DFT results

## tetragonal GaAuFe$_{2}$ (space group P4/mmm)
vdW-DF-cx results
remark: doubtful: it includes the strain energy of another functional's geometry
ΔH$_{f}$: 0.08 eV atom⁻¹

## cubic silicon nitride
LDA results
m$_{h}$* (harmonic average over directions): 0.773 mₑ